At the MN12-SX level, Cs2CuBrCl6 [I4/mmm] shows a computed largest Eg near the Fermi energy of 1.837 eV and a computed energy separation between the highest filled and lowest empty states of 1.429 eV.
According to DFT-PBEsol, trilead tetraoxide [Pbam, no. 55] has an effective mass of electrons of 0.58 m_0.
At the r²SCAN+SOC level, the (11-20) surface of ZrAuIn [P63mc] (9.1 Å film) shows an electronic density of states near the Fermi level (within about 0.2 eV) of 0.813 states/eV per atom.
At the DFT (r2SCAN) level, a neutral Zr-on-Ga antisite in Zr3GaC2 [P63/mmc] (36-atom cell, from the pure elements) shows a defect formation enthalpy ΔHf of 1.82 eV.
According to PET-MAD-S 1.6 (machine-learned potential), silicon replacing antimony (SiSb) in In5NAs3Sb [R3m, no. 160] (site fraction 1/4) has an energy of substitution of 0.80 eV.
According to r²SCAN-L, the (11-20) surface of Pt2SnBi [P-6m2] (10.6 Å film) (remark: doubtful: it includes the strain energy of another functional's geometry) has an E_surf of 0.73 J/m^2.
At the rev-vdW-DF2 level, the (100) surface of ZrTi4Ir [C2/m] (12.1 Å film) shows an E_vac − EF of 3.45 eV.
At the DFT-PBEsol level, aluminum replacing silicon (AlSi) in tribarium silicate [P-43m, no. 215] (site fraction 1/4) shows an energy of substitution of 2.50 eV.